DFT results

Cu substituting for Pt in La3 Pt2 Zn4 (C2/m, #12) (sublattice concentration 1/6) was studied in r²SCAN, where its lattice parameter a equals 11.15 angstrom, its b equals 4.443 angstrom, its c equals 8.625 angstrom, its average nearest-neighbor distance at the 3-coordinate dopant site equals 2.519 angstrom and its relative variation of the volume per atom equals -0.235 %.

Within DD-r2SCANH, C1 Si3 (R3, #146) is found to have a theoretical largest energy gap near the Fermi level of 1.198 eV and a theoretical energy of the lowest unoccupied state relative to the highest occupied state of 1.198 eV.